Computed values

* Ag2Cu(NO3)4 (P-1): r²SCAN K/G 3.41, longitudinal speed of sound 2.87 km s⁻¹, transverse sound velocity 1.32 km s⁻¹, average sound speed v_avg 1.48 km s⁻¹, Θ_D 190 K, minimum lattice contribution to the thermal conductivity 0.57 W m⁻¹ K⁻¹